{"formula": "cesium uranium telluride (Cs2UTe4)", "sg": "I4/mmm", "xc": "r²SCAN+rVV10", "average Bader charge of Cs [e]": 0.79, "average Bader charge of U [e]": 1.70, "average Bader charge of Te [e]": -0.82}